First-principles data

tetragonal (P42/nmc) Hf$_{0.5}$Zr$_{0.5}$O$_{2}$:Al with Al at a cation-site fraction of 12.5% and compensating V_O at an O-site fraction of 3.12%, ε$_{xx}$ = ε$_{yy}$ = 0% referred to the polar phase's (001) plane, this phase's own lowest-energy orientation, one SQS realization, Hf$_{14}$Zr$_{14}$Al$_{4}$O$_{62}$
functional: r2SCAN+rVV10
remark: the tetragonal cell is distorted, and is tetragonal only on average
Z*(Al), mean: 3.17 e
Z*(Hf), mean: 5.15 e
Z*(Zr), mean: 5.23 e
Z*(O), mean: -2.55 e